Li3MnPtO6 (space group C2)
functional: DFT (r2SCAN)
field gradient Vzz (Mn): -3.13 ×10²¹ V/m²
field gradient's asymmetry (Mn): 0.58
quadrupole coupling size (Mn): 25.0 MHz
highest NQR line (Mn): 7.08 MHz